{"compound": "aqueous half-reaction [MoOF3(OH)(H2O)] + e⁻ ⇌ [MoOF3(OH)(H2O)]⁻", "method": "r²SCAN-D4/SMD//B3LYP-D4 with 12 explicit outer waters", "remark": "the method's mean absolute error on like measurements is 0.30 V; a species often fell apart among outer waters", "E°_red (vs. SHE) [V]": 0.34}
{"compound": "aqueous half-reaction [SeO2(OH)2] + 2 e⁻ ⇌ [SeO3]²⁻ + H2O", "method": "ωB97M-V/C-PCM//B3LYP-D4 with no outer waters and a literature proton hydration energy", "remark": "the same calculation in ωB97M-V/SMD missed its lab check", "E°_red (vs. SHE) [V]": 0.53}
{"compound": "the aqueous half-reaction [IrCl4(H2O)2] + e⁻ ⇌ [IrCl4(H2O)2]⁻", "method": "ωB97M-V/SMD//B3LYP-D4 with no outer waters and a literature proton hydration energy", "remark": "this method missed its lab check; the method's mean absolute error on like measurements is 0.49 V", "E°_red (vs. SHE) [V]": 1.72}
{"compound": "aqueous half-reaction [RuF(H2O)5]³⁺ + e⁻ ⇌ [RuF(H2O)5]²⁺", "method": "ωB97M-V/SMD//B3LYP-D4 with 12 explicit outer waters", "remark": "the method's mean absolute error on like measurements is 0.19 V", "E°_red (vs. SHE) [V]": 1.61}
{"compound": "aqueous half-reaction [Cu(C2H6O7P2)(H2O)3] + e⁻ ⇌ [Cu(C2H6O7P2)(H2O)]⁻ + 2 H2O", "system": "ligand, in any protonation state: 1-hydroxyethane-1,1-diphosphonate", "method": "LC-ωPBE-D3(BJ)/SMD//B3LYP-D4 with no outer waters and a literature proton hydration energy", "remark": "the same calculation in ωB97M-V/SMD missed its lab check; the method's mean absolute error on like measurements is 0.44 V", "E°_red (vs. SHE) [V]": 0.38}
{"compound": "1e⁻ reduction of aqueous [Co(OH)2(H2O)4]⁺", "method": "PBE0-D3(BJ)/SMD//B3LYP-D4 with 12 explicit outer waters", "remark": "the method's mean absolute error on like measurements is 0.19 V", "E°_red (vs. SHE) [V]": 1.45}
{"compound": "the aqueous half-reaction [VOCl2(OH)(H2O)2] + H⁺ + e⁻ ⇌ [VOCl2(H2O)3]", "method": "PBE0-D3(BJ)/SMD//B3LYP-D4 with no outer waters", "remark": "the same calculation in ωB97M-V/SMD missed its lab check; the method's mean absolute error on like measurements is 0.38 V", "E°_red (vs. SHE) [V]": 1.30}
{"compound": "aqueous half-reaction [MoO2(H2O)4]²⁺ + H⁺ + e⁻ ⇌ [MoO(OH)(H2O)4]²⁺", "method": "PBE0-D3(BJ)/SMD//B3LYP-D4 with 12 explicit outer waters", "remark": "the method's mean absolute error on like measurements is 0.19 V", "E°_red (vs. SHE) [V]": 0.33}